DFT results

According to PET-OMAD-S (machine-learned potential), AlRu7 (space group #187) has a formation energy per atom of -0.09 eV atom⁻¹. According to HSE06, MoNb2P4Ta (space group #156) has a formation energy per atom of -1.03 eV atom⁻¹. According to SevenNet-l3i5+D3(BJ) (machine-learned potential), Ba2LuO3F (space group P4/nmm) has a formation energy per atom of -3.36 eV atom⁻¹. According to TM, AuC2Na (space group #123) has a formation energy per atom of 0.32 eV atom⁻¹.